* zincblende SiGe, Zn at an interstitial site, ordered alloy, total magnetic moment 1 μB for q = +1 and 0 μB for q = 0: DD-r²SCAN mass-weighted displacement ΔQ between the charge states (+1/0) 0.48 amu^½ Å, largest displacement of an atom between the charge states (+1/0) 0.02 Å
* borosilicate glass with four B to 15 Si (modelled as Si30B8O72), reaction Si-O + H2O → Si-OH + H-O of one molecule with one Si-O bond, at one 1.63 Å bond picked as typical, with the attacked Si bonded to 4 O, and the leaving O to 2 Si at an angle of 124° to the bond: transition-state theory on r²SCAN+rVV10 (remark: not checked against measurements; the glass is a bond-switching model; a higher saddle may lie on the way; no tunnelling or back reaction) log10 of the prefactor in s⁻¹ (including the zero-point term, 900 °C) 11.6
* amorphous In-Ga-Zn-O (In:Ga:Zn = 1:2:1), O atom (bonded to 1 In and 2 Ga; 3.19 Å from the defect) at interstitial H (charge -1; as a hydroxyl; nearest metals Ga at 2.4 Å, In at 2.5 Å, Ga at 2.8 Å, Ga at 2.9 Å and In at 3.0 Å): HSE06 on r²SCAN geometries (remark: such values missed their lab check; a learned potential made the glass; it may ionize in a larger cell; metals trap two of the electrons, and in HSE06 such forms are almost never as stable as charge +1; includes a lasting rearrangement of the glass) quadrupole coupling C_Q of ¹⁷O 6.37 MHz
* isolated system of one neutral yttrium atom and one neutral thallium atom, lowest electronic state found, head-on collision, vs. center-of-mass energy: scalar-relativistic r²SCAN (remark: not checked against measurements) distance of closest approach (at 300 eV) 0.982 Å, distance of closest approach (at 1000 eV) 0.733 Å, distance of closest approach (at 3000 eV) 0.532 Å
* fcc Ir in Fm-3m, vanadium (V, which isn't a vacancy) on Ir's site next to a vacancy of Ir, in the lowest form on its migration path: PBEsol (remark: a rival form or path lies close; this method missed its lab check) relaxation volume -6.7 Å³
* SiO₂ on the polar planes of Al₀.₂₅Ga₀.₇₅N, N atom (bonded to 1 Al at 1.88 Å and 3 Ga at 1.91 to 2.03 Å; 0.8 Å into the Al0.25Ga0.75N from the interface at the N face (000-1) of Al0.25Ga0.75N) in a stack: HSE06 ΔSCF (remark: atoms' shifts narrowly missed their lab check; one small model of the interface) core-level N 1s binding-energy shift (relative to the mean line inside the Al0.25Ga0.75N) -0.03 eV
* amorphous Si₃N₄ with 4.3×10¹⁴ cm⁻² NH₂ and 4.3×10¹⁴ cm⁻² NH, inhibitor layer of benzotriazole (bound by benzotriazole + NH2* → C6H4N3* + NH3), cell footprint 1.16 nm²: optB88-vdW//r²SCAN+rVV10 (remark: r2SCAN+rVV10 missed its lab check on layers' densities and losses; one patch of a glass that a learned potential made; the slab has a lower form) reaction energy per added molecule (from 0 to 0.9 per nm²) -0.61 eV, reaction energy per added molecule (from 0.9 to 1.7 per nm²) -0.55 eV, reaction energy per added molecule (from 1.7 to 2.6 per nm²) -0.35 eV, reaction energy per added molecule (from 2.6 to 3.4 per nm²) -0.22 eV, reaction energy per added molecule (from 3.4 to 4.3 per nm²) 0.25 eV
* the reaction cyclo[CCCHCHCH]* → CCHCHCHC* on Si-terminated NiSi2(111): optB88-vdW//rev-vdW-DF2 (remark: the same calculation in rev-vdW-DF2 missed its lab check) activation barrier from the adsorbed reactant 2.56 eV